Simulation summary

Bi$_2$InTlF$_8$ (Cm, #8)
functional: GGA-PBEsol
remark: doubtful: it includes the strain energy of another functional's geometry
ΔE$_{mix}$ vs. P21 TlBiF$_4$ and P21 InBiF$_4$: 0.879 meV/atom